Holes in AgCd2GaS4 (Pmn21) was studied in HSE06 + spin-orbit coupling, where its Seebeck coefficient at 300 K (doping 1e+18 per cm³) equals 526 μV/K, its Seebeck coefficient at 300 K (doping 1e+19 per cm³) equals 331 μV/K, its Seebeck coefficient at 300 K (doping 1e+20 per cm³) equals 163 μV/K and its Seebeck coefficient at 300 K (doping 1e+21 per cm³) equals 69 μV/K. Electrons in Ag2CuSbSe4 (I-42m) was studied in r2SCAN + spin-orbit coupling (remark: The undoped crystal's own electrons and holes change the coefficient by 10 μV/K or more up to 10²⁰ per cm³ at 300 K, up to 10²⁰ at 600 K and up to 10²¹ at 900 K, and the second set's often at heavier doping and lower temperature too. Those values, of which some even have their sign reversed, hang on the overlap, and on giving electrons and holes the same relaxation time. r2SCAN can close a real gap), where its Seebeck coefficient at 300 K (doping 1e+18 per cm³) equals 13 μV/K, its Seebeck coefficient at 300 K (doping 1e+19 per cm³) equals 12 μV/K, its Seebeck coefficient at 300 K (doping 1e+20 per cm³) equals 4 μV/K and its Seebeck coefficient at 300 K (doping 1e+21 per cm³) equals -31 μV/K. Electrons in vacancy-ordered double perovskite Cs2TeBr6 was studied in r2SCAN + spin-orbit coupling, where its Seebeck coefficient at 300 K (doping 1e+18 per cm³) equals -514 μV/K, its Seebeck coefficient at 300 K (doping 1e+19 per cm³) equals -318 μV/K, its Seebeck coefficient at 300 K (doping 1e+20 per cm³) equals -140 μV/K and its Seebeck coefficient at 300 K (doping 1e+21 per cm³) equals -36 μV/K. Within HSE06 + spin-orbit coupling, electrons in La2Ti2O7 pyrochlore is found to have a Seebeck coefficient at 300 K (doping 1e+18 per cm³) of -551 μV/K, a Seebeck coefficient at 300 K (doping 1e+19 per cm³) of -355 μV/K, a Seebeck coefficient at 300 K (doping 1e+20 per cm³) of -174 μV/K and a Seebeck coefficient at 300 K (doping 1e+21 per cm³) of -84 μV/K. Electrons in Ba2Sc2O5 (barium scandium oxide) (Pbam) was studied in r2SCAN + spin-orbit coupling, where its Seebeck coefficient at 300 K (doping 1e+18 per cm³) equals -512 μV/K, its Seebeck coefficient at 300 K (doping 1e+19 per cm³) equals -316 μV/K, its Seebeck coefficient at 300 K (doping 1e+20 per cm³) equals -143 μV/K and its Seebeck coefficient at 300 K (doping 1e+21 per cm³) equals -47 μV/K. Holes in Sc2Te3 (scandium telluride) (P2_1/m) was studied in HSE06 + spin-orbit coupling, where its Seebeck coefficient at 300 K (doping 1e+18 per cm³) equals 397 μV/K, its Seebeck coefficient at 300 K (doping 1e+19 per cm³) equals 217 μV/K and its Seebeck coefficient at 300 K (doping 1e+20 per cm³) equals 74 μV/K. Holes in Ca2NF (Fd-3m) was studied in HSE06 + spin-orbit coupling (remark: The holes are so heavy that they may hop rather than move in bands, which the calculation assumes), where its Seebeck coefficient at 300 K (doping 1e+18 per cm³) equals 844 μV/K, its Seebeck coefficient at 300 K (doping 1e+19 per cm³) equals 646 μV/K, its Seebeck coefficient at 300 K (doping 1e+20 per cm³) equals 448 μV/K and its Seebeck coefficient at 300 K (doping 1e+21 per cm³) equals 254 μV/K. Holes in RbZnBe3F9 (rubidium zinc beryllium fluoride) (P-6c2) was studied in HSE06 + spin-orbit coupling (remark: The holes are so heavy that they may hop rather than move in bands, which the calculation assumes), where its Seebeck coefficient at 300 K (doping 1e+18 per cm³) equals 811 μV/K, its Seebeck coefficient at 300 K (doping 1e+19 per cm³) equals 612 μV/K, its Seebeck coefficient at 300 K (doping 1e+20 per cm³) equals 414 μV/K and its Seebeck coefficient at 300 K (doping 1e+21 per cm³) equals 211 μV/K. Holes in Li2La2Ti3O10 (I4/mmm) was studied in r2SCAN + spin-orbit coupling, where its Seebeck coefficient at 300 K (doping 1e+18 per cm³) equals 761 μV/K, its Seebeck coefficient at 300 K (doping 1e+19 per cm³) equals 563 μV/K, its Seebeck coefficient at 300 K (doping 1e+20 per cm³) equals 367 μV/K and its Seebeck coefficient at 300 K (doping 1e+21 per cm³) equals 184 μV/K. Holes in WO3 (P4/nmm) was studied in r2SCAN + spin-orbit coupling (remark: The undoped crystal's own electrons and holes change the coefficient by 10 μV/K or more up to 10¹⁸ per cm³ at 600 K and up to 10¹⁹ at 900 K, and the second set's often at heavier doping and lower temperature too. Those values, of which some even have their sign reversed, hang on the gap, and on giving electrons and holes the same relaxation time. r2SCAN usually makes a gap too narrow. HSE06 gives these bands a gap of 1.70 eV), where its Seebeck coefficient at 300 K (doping 1e+18 per cm³) equals 660 μV/K, its Seebeck coefficient at 300 K (doping 1e+19 per cm³) equals 462 μV/K, its Seebeck coefficient at 300 K (doping 1e+20 per cm³) equals 263 μV/K and its Seebeck coefficient at 300 K (doping 1e+21 per cm³) equals 78 μV/K. Within HSE06 + spin-orbit coupling, electrons in In2SiS3 (P-1) is found to have a Seebeck coefficient at 300 K (doping 1e+18 per cm³) of -503 μV/K, a Seebeck coefficient at 300 K (doping 1e+19 per cm³) of -307 μV/K, a Seebeck coefficient at 300 K (doping 1e+20 per cm³) of -128 μV/K and a Seebeck coefficient at 300 K (doping 1e+21 per cm³) of -37 μV/K. Within HSE06 + spin-orbit coupling, electrons in CdZnGe2As4 (I-4) is found to have a Seebeck coefficient at 300 K (doping 1e+18 per cm³) of -134 μV/K and a Seebeck coefficient at 300 K (doping 1e+19 per cm³) of -42 μV/K. Electrons in Zn2SnGeAs4 (I-4) was studied in HSE06 + spin-orbit coupling, where its Seebeck coefficient at 300 K (doping 1e+18 per cm³) equals -142 μV/K, its Seebeck coefficient at 300 K (doping 1e+19 per cm³) equals -45 μV/K and its Seebeck coefficient at 300 K (doping 1e+20 per cm³) equals -61 μV/K. Within HSE06 + spin-orbit coupling, electrons in berlinite (AlPO4) (P3121) is found to have a Seebeck coefficient at 300 K (doping 1e+18 per cm³) of -405 μV/K, a Seebeck coefficient at 300 K (doping 1e+19 per cm³) of -214 μV/K and a Seebeck coefficient at 300 K (doping 1e+20 per cm³) of -70 μV/K. Holes in Ca2NbN3 (calcium niobium nitride) (C2/c) was studied in HSE06 + spin-orbit coupling, where its Seebeck coefficient at 300 K (doping 1e+18 per cm³) equals 449 μV/K, its Seebeck coefficient at 300 K (doping 1e+19 per cm³) equals 256 μV/K, its Seebeck coefficient at 300 K (doping 1e+20 per cm³) equals 96 μV/K and its Seebeck coefficient at 300 K (doping 1e+21 per cm³) equals 24 μV/K. Electrons in BaCuSb (barium copper antimonide) (P6_3/mmc) was studied in HSE06 + spin-orbit coupling, where its Seebeck coefficient at 300 K (doping 1e+18 per cm³) equals 6 μV/K, its Seebeck coefficient at 300 K (doping 1e+19 per cm³) equals -60 μV/K, its Seebeck coefficient at 300 K (doping 1e+20 per cm³) equals -118 μV/K and its Seebeck coefficient at 300 K (doping 1e+21 per cm³) equals -54 μV/K.